Computed values

crystal, space group, method, result
Y4Bi2Sb, I-42d, r2SCAN+rVV10, volume 28.8 Å³/atom
CsCrMoF6, C2/c, HSE06, computed min. direct gap 3.92 eV
HgNi2F6, P-31m, r2SCAN+U, "electron effective mass mn* (density of states) 0.52 m_e; Nc at 300 K 9.3e+18 cm^-3; energy of the next same-spin conduction band above the lowest conduction band 2.56 eV; valence-band hole effective mass 3.8 m_e; m*_DOS,h 5.8 m_e; valence band effective density of states Nv at 300 K 3.5e+20 cm^-3"
Hg2In2ClF, Pmc2_1, r2SCAN+rVV10, optical absorption per unit volume of a small spherical particle in water between 400 and 700 nm 14 μm²/μm³; optical absorption per unit volume of a small spherical particle in water between 700 and 1350 nm 2.8 μm²/μm³